Computed values

hexagonal Zr12AlIn5N6 (P-62m, No. 189) was studied in HSE (remark: doubtful: it includes the strain energy of another functional's geometry), where its excess enthalpy over a mechanical mixture of P63/mmc Zr2InN and P63/mmc Zr2AlN equals 4.023 meV atom⁻¹.